Computed values

According to AM05, Pd3Cd3Bi2 intermetallic in No. 6 has a DOS(E_F) of 0.442 states/eV per atom.

At the AM05 level, Cd3 S2 Se1 in No. 164 shows a DOS(E_F) of 0.102 states/eV per atom.

According to PBE, ThCr2Si2-type BaNi2As2 (uniaxial strain ∥ [001]: +1%) has a DOS(E_F) of 0.778 states/eV per atom, an E_strained − E_unstrained of 0.219 meV per atom and a uniaxial stress (+ tensile, − compressive) of 0.341 GPa.

At the r²SCAN+SOC level, Co1 Sb6 Te2 in No. 189 (P = 2 GPa) shows a DOS(E_F) of 0.608 states/eV per atom.

At the PBEsol level, ZrWC2 in P4/mmm (on the lattice of ZrTaC2) shows a DOS(E_F) of 0.378 states/eV per atom, a mean magnitude of the group velocity on the Fermi surface of 7.163 10⁵ m/s, an isotropic shear modulus μ (Hill approximation) of 184.1 GPa, an isotropic Young's modulus in the Voigt–Reuss–Hill (VRH) scheme of 446.6 GPa, a stiffness matrix element C11 of 485.6 GPa and a stiffness matrix element C12 of 197.5 GPa.

At the PBE level, tellurium (Te) in No. 221 ((001) biaxial strain, ε = -3.6%) (remark: doubtful) shows a DOS(E_F) of 0.566 states/eV per atom, a mean magnitude of the group velocity on the Fermi surface of 14.93 10⁵ m/s and an E_strained − E_unstrained of 31.50 meV per atom.

At the r2SCAN level, PtNi3Al4 intermetallic in No. 123 ((001) biaxial strain, ε = +0.8%) shows a DOS(E_F) of 0.407 states/eV per atom.

According to LDA, AsGaSe2Te in R3m has a DOS(E_F) of 0.070 states/eV per atom.